According to PET-OMAD-S (machine-learned potential), Al substituting for Si (next to 1 Ge and 3 Si) in GeSi3 (P3m1) (1 in 27) has a ΔE_sub of 0.51 eV.
According to SevenNet-0 (machine-learned potential), a C substitutional on N (CN) in w-BN (P6₃mc, #186) (1 out of 18) has a ΔE_sub of 3.67 eV.